SnSe2 monolayer supported on a polar α-In2Se3-like Ga2Se3 monolayer, 1×1 SnSe2 on the tetrahedral side of a 1×1 polar layer strained to match, P toward SnSe2 by optB86b-vdW (remark: not checked against measurements; rough, as the gap is nearly or fully closed) → electrostatic potential step (vacuum above minus below) 0.796 V